DFT results

compound & space group & case & method & remark & result & experimental value \\
\hline
Tl$_{2}$SCl$_{6}$ & No. 71 & keeping the K$_{2}$SCl$_{6}$ lattice & HISS & - & calculated direct gap E$_{g}$,dir 3.424 eV & - \\
BeZnSe$_{2}$ & No. 156 & -3% strain applied along the [0001] axis & r²SCAN & - & directionally averaged lattice thermal conductivity κ$_{L}$ at 300 K 23.59 W/(m·K); in-plane (⊥ c) lattice thermal conductivity at 300 K 25.72 W/(m·K); phonon thermal conductivity along the c-axis at 300 K 19.34 W/(m·K); mean phonon thermal conductivity κ$_{ph}$ at 300 K, excluding phonon-isotope scattering 25.91 W/(m·K) & - \\
ordered In$_{0.25}$Al$_{0.5}$Ga$_{0.25}$As$_{0.5}$Sb$_{0.5}$ & No. 6 & -1.5% (010) biaxial strain & GW (G₀W₀@r²SCAN) & - & calculated energy band gap 0.84 eV & - \\
Au$_{2}$HgGeTe$_{4}$ & No. 121 & - & GGA-PBEsol & - & density of states within about 0.2 eV of the Fermi energy 0.170 states/eV per atom; shear modulus (VRH average) 14.54 GPa; Hill-averaged Young's modulus 39.95 GPa; elastic constant C$_{11}$ 66.25 GPa; elastic constant C$_{12}$ 46.79 GPa; elastic constant C$_{13}$ 47.67 GPa & - \\
Y$_{2}$ScRh$_{3}$ & No. 123 & - & WC & - & density of states within about 0.2 eV of the Fermi energy 0.465 states/eV per atom & - \\
tetragonal HfO$_{2}$ & - & - & M06-SX & - & calculated direct gap E$_{g}$,dir 6.896 eV & HfO2 (phase not stated): smallest direct gap = 5.9 eV \\
MgLaGe2 & P4/mmm & - & HSE & - & Debye temperature from elastic constants 301.8 K & - \\
MgCu$_{2}$SiS$_{4}$ & No. 121 & +1.5% (001) biaxial strain & HSE & - & calculated energy band gap 2.90 eV & unstrained MgCu2SiS4 (orthorhombic, Pmn21): band gap = 3.2 eV \\
RhSi$_{2}$ & No. 225 & - & r²SCAN & - & V/N 15.0 A^3/atom & - \\
KNO$_{2}$ & No. 5 & - & GAM & doubtful & conduction-band effective mass 4.10 m0 & - \\
NaKS & No. 216 & - & GGA-PBEsol & - & lowest zone-centre optic mode frequency (negative when imaginary) 137.9 cm-1; mean clamped-ion dielectric constant 3.405; static refractive index n(0) averaged over directions 1.845; refractive index difference n$_{e}$ − n$_{o}$ 0.000 & - \\
SrAl2S4 & I422 & +1.6% biaxial strain in the (110) plane & PBEsol+D3(BJ) & - & lowest zone-centre optic mode frequency (negative when imaginary) 56.64 cm-1 & - \\